crystal & system & theory & remark & reaction enthalpy at 298 K [eV] \\
\hline
reaction Rh(cod)Cp(g) + 13/2 N2H4(g) → Rh(s) + 13 HCN(g) + 15 H2(g) & cod: 1,5-cyclooctadiene & ωB97M(2) with measured sublimation enthalpies & the same calculation in ωB97M-V missed its lab check & 9.99 \\
reaction Ti(C6H6)2(g) + 3 Al(CH3)3(g) + 9/2 H2(g) → Al3Ti(s) + 2 C6H6(g) + 9 CH4(g) & - & ωB97M-V with measured sublimation enthalpies and rev-vdW-DF2's formation energy of the solid & this method missed its lab check & -7.36 \\
reaction Sc(N(CH3)2)3(g) + 3 Al(CH3)3(g) + 3 H2(g) → Al3Sc(s) + 3 HCN(g) + 12 CH4(g) & - & ωB97M(2) with measured sublimation enthalpies and rev-vdW-DF2's formation energy of the solid & the same calculation in ωB97M-V missed its lab check & -3.80 \\
reaction 9 Cu(P(CH3)3)Cp(g) + 13 Al(CH3)3(g) → Cu9Al4(s) + 9 AlCp(g) + 9 P(CH3)3(g) + 39 CH3(g) & - & ωB97M-V with measured sublimation enthalpies and rev-vdW-DF2's formation energy of the solid & this method missed its lab check & 69.10 \\
reaction RhH(PF3)4(g) + 2 Al(CH3)2Cl(g) → RhAl(s) + Al(CH3)Cl2(g) + 4 PF3(g) + 2 CH3(g) + CH4(g) & - & ωB97M(2) with measured sublimation enthalpies and rev-vdW-DF2's formation energy of the solid & the same calculation in ωB97M-V missed its lab check & 3.11 \\
reaction RhH(PF3)4(g) + SiH2Cl2(g) → RhSi(s) + 4 PF3(g) + 1/2 H2(g) + 2 HCl(g) & - & ωB97M(2) with measured sublimation enthalpies and rev-vdW-DF2's formation energy of the solid & the same calculation in ωB97M-V missed its lab check & 1.89 \\
the reaction MoOCl4(g) + 4/3 Al(CH3)3(g) → Mo(s) + 4/3 AlCl3(g) + CO(g) + 3/2 H2(g) + 3 CH3(g) & - & CCSD(T) with measured sublimation enthalpies & - & 1.55 \\
reaction Ru(EtCp)2(g) + 4 HCHO(g) → Ru(s) + 7 C2H2(g) + 4 CO(g) + 6 H2(g) & - & CCSD(T) with measured sublimation enthalpies & - & 15.59 \\
reaction 2 Ni(PF3)4(g) + 1/2 Si2Cl6(g) + 3/2 H2(g) → Ni2Si(s) + 8 PF3(g) + 3 HCl(g) & - & ωB97M(2) with measured sublimation enthalpies and rev-vdW-DF2's formation energy of the solid & the same calculation in ωB97M-V missed its lab check & 7.95 \\
the reaction Co(CH2CHCH2)(CO)3(g) + Si2H6(g) → CoSi2(s) + 1/2 C2H4(g) + C2H2(g) + 3 CO(g) + 7/2 H2(g) & - & ωB97M(2) with measured sublimation enthalpies and rev-vdW-DF2's formation energy of the solid & the same calculation in ωB97M-V missed its lab check & 3.87 \\
reaction Cu(acac)2(g) + 8 Al(CH3)2Cl(g) → CuAl2(s) + 2 Al(acac)(CH3)2(g) + 4 Al(CH3)Cl2(g) + 8 CH3(g) & acac: acetylacetonate & ωB97M-V with measured sublimation enthalpies and rev-vdW-DF2's formation energy of the solid & this method missed its lab check & 9.20 \\
reaction IrCp(CO)2(g) + 9/4 H2(g) → Ir(s) + 3/4 CpH(g) + 2 CO(g) + 5/4 CH4(g) & - & CCSD(T) with measured sublimation enthalpies & - & -0.38 \\
the reaction IrH(PF3)4(g) + SiH3N(CH3)2(g) → IrSi(s) + HN(CH3)2(g) + 4 PF3(g) + 3/2 H2(g) & - & CCSD(T) with measured sublimation enthalpies and rev-vdW-DF2's formation energy of the solid & - & 1.32 \\
reaction MoO2Cl2(g) + 5/3 Si3H8(g) → MoSi2(s) + SiCl2(g) + 2 SiO(g) + 20/3 H2(g) & - & ωB97M(2) with measured sublimation enthalpies and rev-vdW-DF2's formation energy of the solid & the same calculation in ωB97M-V missed its lab check & -0.14 \\
the reaction 2 Ru(EtCp)2(g) + 3 SiH2I2(g) → Ru2Si3(s) + 4 cyclo[C(CHCH3)CHCHCHCH](g) + 5 H2(g) + 3 I2(g) & - & ωB97M(2) with measured sublimation enthalpies and rev-vdW-DF2's formation energy of the solid & the same calculation in ωB97M-V missed its lab check & 7.42 \\
the reaction Ni(CH2CHCH2)Cp(g) + 2 SiH3Cl(g) → NiSi2(s) + 4 C2H2(g) + 3 H2(g) + 2 HCl(g) & - & ωB97M(2) with measured sublimation enthalpies and rev-vdW-DF2's formation energy of the solid & the same calculation in ωB97M-V missed its lab check & 8.64 \\
reaction 3 Ni(EtCp)2(g) + AlCl3(g) → Ni3Al(s) + 6 cyclo[C(CHCH3)CHCHCHCH](g) + 3/2 H2(g) + 3 HCl(g) & - & ωB97M-V with measured sublimation enthalpies and rev-vdW-DF2's formation energy of the solid & this method missed its lab check & 6.09 \\
reaction 3 IrCl(CO)3(g) + 13/2 SiH4(g) → Ir3Si5(s) + 3/2 SiCl2(g) + 9 CO(g) + 13 H2(g) & - & ωB97M(2) with measured sublimation enthalpies and rev-vdW-DF2's formation energy of the solid & the same calculation in ωB97M-V missed its lab check & -0.39 \\
reaction Sc(Me-amd)3(g) → Sc(s) + 3 C2H4(g) + 6 HCN(g) + 9/2 H2(g) & Me-amd: N,N'-dimethylacetamidinate & ωB97M-V with measured sublimation enthalpies & this method missed its lab check & 14.14 \\
reaction NbCp(CO)4(g) + 2 SiH4(g) → NbSi2(s) + 5/3 CH3CCH(g) + 4 CO(g) + 19/6 H2(g) & - & ωB97M-V with measured sublimation enthalpies and rev-vdW-DF2's formation energy of the solid & this method missed its lab check & 1.80 \\
the reaction 11 Al(C2H5)3(g) + [RuCl4]2(g) → Ru2Al3(s) + 8 Al(C2H5)2Cl(g) + 17/2 C2H4(g) + 17/2 C2H6(g) & - & ωB97M(2) with measured sublimation enthalpies and rev-vdW-DF2's formation energy of the solid & the same calculation in ωB97M-V missed its lab check & -16.02 \\
the reaction Ru(Me-amd)2(CO)2(g) + SiH4(g) → RuSi(s) + 2 CH3NCCH2(g) + 2 HCN(g) + 2 CO(g) + 5 H2(g) & Me-amd: N,N'-dimethylacetamidinate & ωB97M(2) with measured sublimation enthalpies and rev-vdW-DF2's formation energy of the solid & the same calculation in ωB97M-V missed its lab check & 6.15 \\
reaction TiCl4(g) + 5/2 SiH4(g) → TiSi2(s) + 1/2 SiCl2(g) + 7/2 H2(g) + 3 HCl(g) & - & ωB97M(2) with measured sublimation enthalpies and rev-vdW-DF2's formation energy of the solid & the same calculation in ωB97M-V missed its lab check & 2.03 \\
reaction Ru(acac)2(CO)2(g) + AlCl3(g) + 5/2 H2(g) → RuAl(s) + 2 CH3CCC(CH3)O(g) + 2 CO(g) + 3 HCl(g) + 2 H2O(g) & acac: acetylacetonate & CCSD(T) with measured sublimation enthalpies and rev-vdW-DF2's formation energy of the solid & - & 6.50 \\